Formula & Theory & Remark & Dissociation energy at 0 K [eV] \\
\hline
gas-phase dissociation InCl3(NMe3)⁻ → InCl3⁻ + NMe3 & ωB97M-V//ωB97X-D3(BJ) & not checked against measurements & 0.47 \\
the gas-phase dissociation InBr⁻ → In⁻ + Br & ωB97M-V//ωB97X-D3(BJ) & not checked against measurements; an atom's spin-orbit lowering may be too small & 4.07 \\